1. Cu4BeZnGe2Se6Te2 in Pm: PBEsol ΔE_mix vs. Cm Cu2ZnGeSe3Te and Cm Cu2BeGeSe3Te 4.375 meV atom⁻¹